Simulation summary

triclinic C10H12CdN4O4(010) surface (space group P-1), terminated by H over C, 2 H and C by r2SCAN+rVV10 => outward shift δz of outer H atoms with respect to mid-slab 0.08 Å
cubic ordered Hg0.25Cd0.75Se (space group P-43m), interstitial Cd by HSE06 (remark: further charges may be stable) => (+2/+1) thermodynamic transition level above the valence band edge 1.04 eV, (+2/+1) thermodynamic transition level below the conduction band edge 0.03 eV, (+1/0) thermodynamic transition level above the valence band edge 1.07 eV, (+1/0) thermodynamic transition level below the conduction band edge 0.00 eV
C54 TiGe2 (space group Fddd), (001) surface, ending in TiGe2 over TiGe2 by r2SCAN => WF 4.17 eV
rhombohedral lanthanum aluminate (space group R-3c), complex formed by Hf on the Al site and the O vacancy by PBE0 => association energy for Hf_Al^{+1} + V_O^{+2} ⇌ (Hf_Al-V_O)^{+3} (positive = bound) -1.04 eV, association energy for Hf_Al^{+1} + V_O^{+1} ⇌ (Hf_Al-V_O)^{+2} (positive = bound) -0.36 eV, association energy for Hf_Al^{+1} + V_O^{0} ⇌ (Hf_Al-V_O)^{+1} (positive = bound) 0.08 eV